Computed values

| compound | system | method | remark | transition level above valence band (+1/0) [eV] | transition level below conduction band (+1/0) [eV] |
|---|---|---|---|---|---|
| α-MoTe2 | point defect Zn_{i} | HSE06 | a lower state may be missing; a less sure level; this method missed its lab check | 0.71 | 0.50 |